| compound | symmetry | functional | result |
|---|---|---|---|
| Bi$_2$NiO$_6$ | P312, trigonal | r²SCAN+U | density 8.17 g/cm^3; E$_{compound}$ − E$_{competing}$ phases 92 meV per atom |
| Lu4Hf3O12 | P-1 | Slack's formula on r²SCAN's elastic constants | Slack-model lattice thermal conductivity κ$_L$ at 300 K 3.4 W/m·K |